DFT results

At the PBE level, the (100) surface of TiAu3 (space group I4/mmm) (8.5 Å film) shows an E_vac − E_F of 4.70 eV. At the PBEsol level, trigonal Nb2Mn (0001) (space group P-3m1, #164) (d_slab = 14.2 Å) (remark: doubtful) shows an E_vac − E_F of 3.06 eV. At the r²SCAN level, trigonal ordered Sn0.5Si1.5Ge3Pb (10-10) (space group P31m, #157) (d_slab = 18.7 Å) shows an E_vac − E_F of 4.13 eV. According to PBEsol, rhombohedral ordered Ga0.2Al0.8Sb (11-20) (space group R3m, #160) (d_slab = 6.5 Å) (remark: doubtful) has an E_vac − E_F of 4.85 eV.